Calculated properties

When Mg2ZnCdO4 (P-4m2) is calculated with PBEsol (remark: doubtful), the m_h* (harmonic average over directions) is 0.698 m0.
Experiment gives InSb (F-43m) a formation enthalpy of -30.5 kJ/mol, or -0.158 eV/atom (298.15 K). When wurtzite indium antimonide (P6_3mc) is calculated with PBE, the E_form is -0.1 eV per atom.